First-principles data

1. amorphous TiO2 with 4.1 OH per nm², reaction [C6H6N]* + Ru(tmm)(CO)3 → [C6H6N]Ru(tmm)(CO)2* + CO (Ru(tmm)(CO)3 = tricarbonyl(trimethylenemethane)ruthenium) at a full inhibitor layer of aniline (bound by aniline + OH* → C6H6N* + H2O; 2.7 per nm²), less one molecule per cell,, 1.46 nm² cell: optB88-vdW//r²SCAN+rVV10 (remark: not checked against measurements; from a constrained structure, not a true saddle; one patch of a glass that a learned potential made) transition-state energy relative to the separated reactants 0.97 eV, activation barrier from the adsorbed state 1.88 eV
2. amorphous Al2O3 with 7.2 OH per nm², reaction O-[C4H12NSi]* + AlMe2(OiPr) → O-AlMe(OiPr)* + [C4H12NSi]Me (AlMe2(OiPr) = isopropoxodimethylaluminium) at a full inhibitor layer of bis(dimethylamino)dimethylsilane (bound by SiMe2(NMe2)2 + H* → SiC4H12N* + C2H7N; 1.8 per nm²), 1.11 nm² cell: HSE06-D3(BJ)//r²SCAN+rVV10 (remark: not checked against measurements; one patch of a glass that a learned potential made; the slab has a lower form) transition-state energy relative to the separated reactants 0.73 eV, activation barrier from the adsorbed state 2.65 eV, ΔE, separated reactants → adsorbed products -1.17 eV, ΔE_rxn (separated reactants → separated products) 0.15 eV
3. a-SiO₂ with a surface OH coverage of 4.1 per nm², reaction O-H* + MoO2Cl2 → O-MoO2Cl* + HCl at a full inhibitor layer of methanesulfonic acid (bound by MeSO3H + OH* → CH3SO3* + H2O; 3.4 per nm²), 1.45 nm² surface unit cell: r²SCAN+rVV10 (remark: not checked against measurements; one patch of a glass that a learned potential made; the slab has a lower form) transition-state energy relative to the separated reactants 1.41 eV, activation barrier from the adsorbed state 2.04 eV, ΔE, separated reactants → adsorbed products 0.27 eV, ΔE_rxn (separated reactants → separated products) 0.62 eV
4. β-Si₃N₄(0001) surface with OH and NH densities of 6.0 and 6.0 nm⁻², respectively, reaction O-H* + Ru(EtCp)2 → O-Ru(EtCp)* + EtCpH (Ru(EtCp)2 = bis(ethylcyclopentadienyl)ruthenium) at a full inhibitor layer of (dimethylamino)trimethylsilane (bound by SiMe3(NMe2) + H* → SiC3H9* + C2H7N; 2.0 per nm²), less one molecule per cell,, 1.50 nm² surface unit cell: r²SCAN+rVV10 (remark: not checked against measurements; from a constrained structure, not a true saddle; the slab has a lower form) transition-state energy relative to the separated reactants 0.23 eV, activation barrier from the adsorbed state 1.35 eV, increase in TS energy caused by the inhibitor, relative to the uninhibited surface, each at its best site -0.62 eV
5. bare Cu(111), reaction Zr(NMe2)4 → Zr(NMe2)3* + NMe2* (Zr(NMe2)4 = tetrakis(dimethylamido)zirconium) at a full inhibitor layer of butanethiol (bound by BuSH → C4H9S* + ½ H2; 6.1 per nm²), less one molecule per cell,, 1.48 nm² cell: r²SCAN+rVV10 (remark: not checked against measurements; a higher saddle may lie on the way; a surface atom is drawn up, over an unknown barrier; an unconfirmed saddle) transition-state energy relative to the separated reactants 3.07 eV, activation barrier from the adsorbed state 3.76 eV, increase in TS energy caused by the inhibitor, relative to the uninhibited surface, each at its best site 4.57 eV
6. amorphous Si2N2O with 1.7 NH2, 3.4 OH and 3.4 NH per nm², reaction O-H* + SiHCl3 → O-SiHCl2* + HCl, 1.18 nm² cell: rev-vdW-DF2//r²SCAN+rVV10 (remark: r2SCAN+rVV10 missed its lab check on barriers; its edge-sharing tetrahedra may be unusually reactive; one patch of a glass that a learned potential made; the slab has a lower form) transition-state energy relative to the separated reactants -0.16 eV
7. bare Ru(0001), reaction Ru(C6H6)(chd) → C12H13Ru* + H* (by C-H scission; Ru(C6H6)(chd) = (benzene)(1,3-cyclohexadiene)ruthenium), 1.01 nm² cell: r²SCAN+rVV10 (remark: this method missed its lab check on barriers; crowded by its periodic images) transition-state energy relative to the separated reactants -3.12 eV
8. vitreous HfSiO₄, reaction Si-O + H2O → Si-OH + H-O of one molecule with one Si-O bond, mean of representative bonds, n = 3: r²SCAN on r²SCAN+rVV10 geometries (remark: barely checked against measurements; a learned potential made the glass; probably about 0.2 eV too low, to judge by coupled cluster on molecules; the search is unsure in glasses with a metal; at some sites the attacked bond doesn't fully break) reaction barrier measured from the free molecule and the empty glass 1.55 eV
9. a-HfO₂ with a surface OH coverage of 6.7 per nm², reaction MoCl5 → MoCl4* + Cl* at a full inhibitor layer of aniline (bound by aniline + OH* → C6H6N* + H2O; 4.2 per nm²), less one molecule per cell,, 1.19 nm² surface unit cell: optB88-vdW//r²SCAN+rVV10 (remark: not checked against measurements; from a constrained structure, not a true saddle; one patch of a glass that a learned potential made) transition-state energy relative to the separated reactants -0.99 eV, activation barrier from the adsorbed state 0.60 eV, increase in TS energy caused by the inhibitor, relative to the uninhibited surface, each at its best site 1.38 eV
10. bare TiN(100) slab, reaction IiPr → C9H15N2* + H* (by C-H scission, on the surface's metal atoms; IiPr = 1,3-diisopropylimidazol-2-ylidene), 1.16 nm² surface unit cell: RPBE//r²SCAN+rVV10 (remark: r2SCAN+rVV10 missed its lab check on barriers) transition-state energy relative to the separated reactants 2.03 eV
11. Si₂₇C₁₈O₄₅H₅₄ model of organosilicate glass (SiCOH) with a methyl-to-silicon ratio of 2:3, reaction Si-O + NH3 → Si-NH2 + H-O of one molecule with one Si-O bond, cleavage of one 1.63 Å bond chosen for a low-lying product, between an attacked Si bonded to 3 O and 1 C and a leaving O bridging 2 Si at an angle of 138°: rev-vdW-DF2 on r²SCAN+rVV10 geometries (remark: barely checked against measurements; the glass is a bond-switching model; probably about 0.2 eV too low, to judge by coupled cluster on molecules) reaction barrier measured from the free molecule and the empty glass 0.87 eV, Ea (from the molecule's lowest state next to the bond) 0.52 eV
12. amorphous Ta2O5 with 4.7 OH per nm², reaction [C4H9O3P]H* + MoCl5 → [C4H9O3P]MoCl4* + HCl at a full inhibitor layer of butylphosphonic acid (bound by BuPO3H2 + OH* → PC4H10O3* + H2O; 4.7 per nm²), 1.27 nm² cell: rev-vdW-DF2//r²SCAN+rVV10 (remark: not checked against measurements; an unconfirmed saddle; one patch of a glass that a learned potential made; the slab has a lower form) transition-state energy relative to the separated reactants 1.86 eV, activation barrier from the adsorbed state 2.40 eV
13. bare tungsten(110), reaction [C8H20NSi]* + HfCl4 → Cl* + [C8H20NSi]HfCl3* at a full inhibitor layer of butyl(dimethylamino)dimethylsilane (bound by SiMe2(nBu)(NMe2) → SiC8H20N* + ½ H2; 2.0 per nm²), 1.48 nm² surface unit cell: rev-vdW-DF2//r²SCAN+rVV10 (remark: not checked against measurements; from a constrained structure, not a true saddle) transition-state energy relative to the separated reactants 0.81 eV, activation barrier from the adsorbed state 1.17 eV
14. bare molybdenum(110), reaction [O]* + MoCl5 → Cl* + [O]MoCl4 at a full inhibitor layer of CF3COOH (bound by CF3COOH → C2OF3* + O* + ½ H2; 3.9 per nm²), 1.54 nm² surface unit cell: r²SCAN+rVV10 (remark: not checked against measurements) transition-state energy relative to the separated reactants -0.03 eV, activation barrier from the adsorbed state 0.69 eV, ΔE, separated reactants → adsorbed products -0.08 eV, ΔE_rxn (separated reactants → separated products) 0.54 eV
15. amorphous Y2Si2O7, reaction Si-O + H2O → Si-OH + H-O of one molecule with one Si-O bond, lowest found in a search over such bonds: r²SCAN on r²SCAN+rVV10 geometries (remark: barely checked against measurements; a learned potential made the glass; probably about 0.2 eV too low, to judge by coupled cluster on molecules; the search is unsure in glasses with a metal; the molecule may have easier ways to react; the attacked bond doesn't fully break; includes a lasting rearrangement of the glass; a higher saddle may lie on the way) reaction barrier measured from the free molecule and the empty glass 0.17 eV
16. hydroxylated monoclinic ZrO₂(-111) facet bearing 4.5 bridging OH groups per square nanometer, reaction [C2H3O2]* + Ru(tmm)(CO)3 → [C2H3O2]Ru(tmm)(CO)2* + CO (Ru(tmm)(CO)3 = tricarbonyl(trimethylenemethane)ruthenium) at a full inhibitor layer of acetic acid (bound by AcOH + OH* → C2H3O2* + H2O; 4.5 per nm²), less one molecule per cell,, 1.33 nm² surface unit cell: r²SCAN+rVV10 (remark: not checked against measurements; an unconfirmed saddle) transition-state energy relative to the separated reactants 1.13 eV, activation barrier from the adsorbed state 2.04 eV
17. OH-terminated a-WO₃ (4.1 OH/nm²) as a model for tungsten native oxide, reaction [C2H3O2]* + MoO2Cl2 → Cl* + [C2H3O2]MoO2Cl at a full inhibitor layer of acetic acid (bound by AcOH + OH* → C2H3O2* + H2O; 3.4 per nm²), 1.46 nm² surface unit cell: ωB97M-V//r²SCAN+rVV10 (remark: not checked against measurements; one patch of a glass that a learned potential made) transition-state energy relative to the separated reactants 1.01 eV, activation barrier from the adsorbed state 1.95 eV, ΔE, separated reactants → adsorbed products -0.24 eV, ΔE_rxn (separated reactants → separated products) 0.16 eV
18. hydrogenated a-C containing 36 atom % H (C₉₆H₅₄ supercell), reaction C=C + HF → C(F)-CH of one molecule with one C=C bond, at one 1.35 Å bond picked for a low transition state, with the attacked C bonded to 3 C, and the double bond's other C to 3 C at angles of 109° and 115° to the bond: r²SCAN on r²SCAN+rVV10 geometries (remark: barely checked against measurements; the glass is a bond-switching model; probably about 0.2 eV too low, to judge by coupled cluster on molecules) reaction barrier measured from the free molecule and the empty glass 0.78 eV, Ea (from the molecule's lowest state next to the bond) 1.06 eV
19. amorphous SiBCN with 8% H (modelled as Si28B24N54C8H10), reaction Si-C + H2O → Si-OH + H-C of one molecule with one Si-C bond, at one 2.01 Å bond picked as typical, with the attacked Si bonded to 2 N and 2 C, and the leaving C to 4 Si at angles of 91°, 115° and 117° to the bond: r²SCAN+rVV10 (remark: barely checked against measurements; the glass is a bond-switching model; this glass's gap and easiest reactions may be those of defects; probably about 0.2 eV too low, to judge by coupled cluster on molecules) reaction barrier measured from the free molecule and the empty glass 3.88 eV, Ea (from the molecule's lowest state next to the bond) 0.09 eV
20. bare cobalt(0001), reaction HfCl4 → HfCl4* (between the inhibitors) at a full inhibitor layer of (dimethylamino)trimethylsilane (bound by SiMe3(NMe2) → SiC5H14N* + ½ H2; 2.0 per nm²), 1.47 nm² surface unit cell: rev-vdW-DF2//r²SCAN+rVV10 (remark: not checked against measurements; the inhibitors move aside, over an unknown barrier; the top may be a constrained point on the way into the layer) transition-state energy relative to the separated reactants -0.39 eV, activation barrier from the adsorbed state 0.15 eV
21. AlN(0001), with NH2 on three in four of the top Al atoms and NH3 on the rest, reaction N-H* + MoOF4 → N-MoF4(OH)*, 1.00 nm² cell: r²SCAN+rVV10 (remark: this method missed its lab check on barriers; a lower path may exist; other bonds change too; the polar slab has an unscreened field) transition-state energy relative to the separated reactants -0.34 eV